Relaxed structures from a DFT study of SiCH3 adsorbed on Al/Cu-terminated θ-CuAl2(101)

They can include metastable forms and reference structures, such as a clean host or a free molecule. Learned potentials proposed many of the starting structures, and made any amorphous part.

A slab (Al48CCu24H3Si), relaxed in rev-vdW-DF2 with the first 30 atoms held:
77
Lattice="12.0884 0 0 -3.0221 11.6434 0 0 0 22.5" pbc="T T F"
Al 3.979 2.763 6
Al 10.023 2.763 6
Al 0.957 6.644 6
Al 7.001 6.644 6
Al -2.065 10.525 6
Al 3.979 10.525 6
Cu 0 1.254 6.348
Cu 6.044 1.254 6.348
Cu 3.022 5.135 6.348
Cu 9.066 5.135 6.348
Cu 0 9.016 6.348
Cu 6.044 9.016 6.348
Al 0.957 3.626 6.696
Al 7.001 3.626 6.696
Al 3.979 7.507 6.696
Al 10.023 7.507 6.696
Al 0.957 11.388 6.696
Al 7.001 11.388 6.696
Al 2.065 1.235 7.896
Al 8.11 1.235 7.896
Al -0.957 5.116 7.896
Al 5.088 5.116 7.896
Al 2.065 8.997 7.896
Al 8.11 8.997 7.896
Cu 3.022 3.607 8.244
Cu 9.066 3.607 8.244
Cu 0 7.488 8.244
Cu 6.044 7.488 8.244
Cu 3.022 11.369 8.244
Cu 9.066 11.369 8.244
Al 5.068 2.079 8.602
Al 11.113 2.08 8.582
Al 2.056 5.972 8.598
Al 8.085 5.962 8.585
Al -0.957 9.837 8.586
Al 5.08 9.846 8.628
Al 0.944 3.572 9.738
Al 10.026 7.437 9.734
Al 7.023 3.564 9.767
Al 3.987 7.461 9.762
Al 0.956 11.339 9.78
Al 7.029 11.338 9.79
Cu -0.009 5.942 10.149
Cu 6.031 5.929 10.146
Cu 9.076 9.796 10.121
Cu 3.004 2.038 10.161
Cu 9.075 2.046 10.167
Cu 3.001 9.82 10.161
Al 1 0.508 10.379
Al 7.011 0.493 10.517
Al 3.992 4.378 10.512
Al 10.032 4.39 10.503
Al 0.945 8.286 10.524
Al 7.006 8.291 10.537
Al 8.058 5.88 11.641
Al 5.033 1.979 11.665
Al 2.032 5.881 11.652
Al 5.089 9.781 11.686
Al 11.098 1.995 11.787
Al -1.065 9.789 11.76
Cu 9.085 0.422 12.041
Cu 0.005 4.338 12.03
Cu 6.064 4.298 12.03
Cu 3.046 8.204 12.04
Cu 9.073 8.189 12.008
Cu 2.978 0.442 12.134
Al 1.752 2.677 12.289
Al -1.375 6.413 12.331
Al 4.699 6.414 12.33
Al 1.692 10.329 12.348
Al 8.025 10.552 12.335
Al 7.697 2.498 12.375
Si 0.822 0.424 13.24
C 0.763 0.552 15.143
H 11.853 0.877 15.47
H 1.514 1.259 15.522
H -2.062 11.201 15.574

A slab (Al48CCu24H3Si), relaxed in rev-vdW-DF2 with the first 30 atoms held:
77
Lattice="12.0884 0 0 -3.0221 11.6434 0 0 0 22.5" pbc="T T F"
Al 3.979 2.763 6
Al 10.023 2.763 6
Al 0.957 6.644 6
Al 7.001 6.644 6
Al -2.065 10.525 6
Al 3.979 10.525 6
Cu 0 1.254 6.348
Cu 6.044 1.254 6.348
Cu 3.022 5.135 6.348
Cu 9.066 5.135 6.348
Cu 0 9.016 6.348
Cu 6.044 9.016 6.348
Al 0.957 3.626 6.696
Al 7.001 3.626 6.696
Al 3.979 7.507 6.696
Al 10.023 7.507 6.696
Al 0.957 11.388 6.696
Al 7.001 11.388 6.696
Al 2.065 1.235 7.896
Al 8.11 1.235 7.896
Al -0.957 5.116 7.896
Al 5.088 5.116 7.896
Al 2.065 8.997 7.896
Al 8.11 8.997 7.896
Cu 3.022 3.607 8.244
Cu 9.066 3.607 8.244
Cu 0 7.488 8.244
Cu 6.044 7.488 8.244
Cu 3.022 11.369 8.244
Cu 9.066 11.369 8.244
Al 5.068 2.079 8.602
Al 11.113 2.08 8.582
Al 2.056 5.972 8.598
Al 8.085 5.962 8.585
Al -0.957 9.836 8.586
Al 5.08 9.846 8.628
Al 0.944 3.572 9.738
Al 10.026 7.437 9.734
Al 7.023 3.564 9.767
Al 3.987 7.462 9.762
Al 0.956 11.339 9.78
Al 7.029 11.338 9.79
Cu -0.009 5.943 10.149
Cu 6.031 5.929 10.146
Cu 9.075 9.796 10.121
Cu 3.004 2.038 10.161
Cu 9.075 2.046 10.167
Cu 3 9.82 10.161
Al 1 0.508 10.379
Al 7.01 0.494 10.517
Al 3.992 4.378 10.512
Al 10.032 4.39 10.503
Al 0.945 8.286 10.524
Al 7.006 8.291 10.537
Al 8.058 5.88 11.641
Al 5.032 1.98 11.666
Al 2.032 5.881 11.652
Al 5.089 9.781 11.686
Al 11.097 1.997 11.787
Al -1.065 9.789 11.759
Cu 9.084 0.422 12.041
Cu 0.004 4.339 12.03
Cu 6.064 4.298 12.03
Cu 3.046 8.204 12.04
Cu 9.073 8.189 12.008
Cu 2.976 0.442 12.135
Al 1.752 2.679 12.288
Al -1.375 6.413 12.331
Al 4.699 6.415 12.33
Al 1.69 10.329 12.348
Al 8.023 10.551 12.335
Al 7.696 2.498 12.375
Si 0.818 0.427 13.238
C 0.751 0.559 15.14
H 11.833 0.866 15.462
H 1.487 1.282 15.521
H -2.057 11.213 15.575

A slab (Al48CCu24H3Si), relaxed in rev-vdW-DF2 with the first 30 atoms held:
77
Lattice="12.0884 0 0 -3.0221 11.6434 0 0 0 22.5" pbc="T T F"
Al 3.979 2.763 6
Al 10.023 2.763 6
Al 0.957 6.644 6
Al 7.001 6.644 6
Al -2.065 10.525 6
Al 3.979 10.525 6
Cu 0 1.254 6.348
Cu 6.044 1.254 6.348
Cu 3.022 5.135 6.348
Cu 9.066 5.135 6.348
Cu 0 9.016 6.348
Cu 6.044 9.016 6.348
Al 0.957 3.626 6.696
Al 7.001 3.626 6.696
Al 3.979 7.507 6.696
Al 10.023 7.507 6.696
Al 0.957 11.388 6.696
Al 7.001 11.388 6.696
Al 2.065 1.235 7.896
Al 8.11 1.235 7.896
Al -0.957 5.116 7.896
Al 5.088 5.116 7.896
Al 2.065 8.997 7.896
Al 8.11 8.997 7.896
Cu 3.022 3.607 8.244
Cu 9.066 3.607 8.244
Cu 0 7.488 8.244
Cu 6.044 7.488 8.244
Cu 3.022 11.369 8.244
Cu 9.066 11.369 8.244
Al 5.087 2.074 8.586
Al 11.125 2.084 8.628
Al 2.046 5.961 8.581
Al 8.09 5.96 8.602
Al -0.981 9.844 8.585
Al 5.078 9.853 8.598
Al 3.967 7.453 9.739
Al 0.96 11.318 9.734
Al 0.985 3.576 9.79
Al 7.001 3.577 9.78
Al 10.045 7.445 9.767
Al 7.01 11.342 9.762
Cu 3.032 2.034 10.121
Cu 3.013 9.823 10.149
Cu 9.054 9.81 10.146
Cu 9.045 2.057 10.161
Cu 0.009 5.927 10.167
Cu 6.026 5.919 10.161
Al 4.022 4.389 10.379
Al 0.962 0.528 10.537
Al 6.989 0.524 10.524
Al 10.033 4.374 10.516
Al 0.966 8.271 10.503
Al 7.014 8.259 10.512
Al -1.008 9.761 11.641
Al 11.133 2.018 11.686
Al 8.056 5.861 11.664
Al 5.054 9.762 11.652
Al 4.979 2.027 11.76
Al 2.031 5.875 11.788
Cu 3.029 0.426 12.008
Cu 9.09 0.441 12.04
Cu 0.019 4.303 12.041
Cu 3.027 8.219 12.03
Cu 9.086 8.179 12.03
Cu 6.002 4.322 12.133
Al 7.737 2.566 12.348
Al 1.981 2.79 12.335
Al 4.773 6.557 12.289
Al 1.647 10.294 12.331
Al 7.721 10.295 12.33
Al -1.369 6.379 12.374
Si 3.847 4.302 13.241
C 3.795 4.426 15.144
H 2.802 4.764 15.475
H 4.556 5.122 15.522
H 3.979 3.428 15.573

A slab (Al48CCu24H3Si), relaxed in rev-vdW-DF2 with the first 30 atoms held:
77
Lattice="12.0884 0 0 -3.0221 11.6434 0 0 0 22.5" pbc="T T F"
Al 3.979 2.763 6
Al 10.023 2.763 6
Al 0.957 6.644 6
Al 7.001 6.644 6
Al -2.065 10.525 6
Al 3.979 10.525 6
Cu 0 1.254 6.348
Cu 6.044 1.254 6.348
Cu 3.022 5.135 6.348
Cu 9.066 5.135 6.348
Cu 0 9.016 6.348
Cu 6.044 9.016 6.348
Al 0.957 3.626 6.696
Al 7.001 3.626 6.696
Al 3.979 7.507 6.696
Al 10.023 7.507 6.696
Al 0.957 11.388 6.696
Al 7.001 11.388 6.696
Al 2.065 1.235 7.896
Al 8.11 1.235 7.896
Al -0.957 5.116 7.896
Al 5.088 5.116 7.896
Al 2.065 8.997 7.896
Al 8.11 8.997 7.896
Cu 3.022 3.607 8.244
Cu 9.066 3.607 8.244
Cu 0 7.488 8.244
Cu 6.044 7.488 8.244
Cu 3.022 11.369 8.244
Cu 9.066 11.369 8.244
Al 5.067 2.079 8.602
Al 11.113 2.08 8.582
Al 2.056 5.972 8.598
Al 8.085 5.962 8.585
Al -0.957 9.837 8.586
Al 5.08 9.846 8.628
Al 0.945 3.572 9.739
Al 10.026 7.437 9.734
Al 7.022 3.564 9.767
Al 3.987 7.461 9.762
Al 0.957 11.339 9.78
Al 7.029 11.338 9.789
Cu -0.009 5.942 10.149
Cu 6.031 5.929 10.146
Cu 9.076 9.796 10.121
Cu 3.003 2.038 10.162
Cu 9.075 2.046 10.167
Cu 3.001 9.82 10.161
Al 1 0.508 10.379
Al 7.01 0.493 10.516
Al 3.992 4.378 10.512
Al 10.032 4.39 10.503
Al 0.945 8.286 10.524
Al 7.006 8.291 10.537
Al 8.058 5.88 11.641
Al 5.033 1.979 11.665
Al 2.032 5.881 11.651
Al 5.089 9.78 11.686
Al 11.097 1.995 11.786
Al -1.065 9.789 11.76
Cu 9.084 0.422 12.041
Cu 0.004 4.338 12.03
Cu 6.064 4.298 12.03
Cu 3.046 8.204 12.04
Cu 9.072 8.188 12.008
Cu 2.978 0.441 12.134
Al 1.75 2.676 12.29
Al -1.375 6.413 12.331
Al 4.699 6.414 12.33
Al 1.691 10.329 12.348
Al 8.024 10.552 12.334
Al 7.697 2.498 12.374
Si 0.822 0.422 13.24
C 0.759 0.549 15.142
H -0.217 0.945 15.462
H 1.555 1.202 15.528
H -2.14 11.187 15.575
